compound & space group & theory & remark & energy relative to the I-4m2 order [meV/atom] \\
\hline
CsLiCdSe2 & P2/m & LDA & doubtful: it includes the strain energy of another functional's geometry & 12.46 \\
monoclinic IrFeCaGe2 & #5 & HSE06 & doubtful: it includes the strain energy of another functional's geometry & -18.92 \\